At the r2SCAN+rVV10 level, Ti6ZnN4 (Cmcm) shows a bulk modulus of 220 GPa.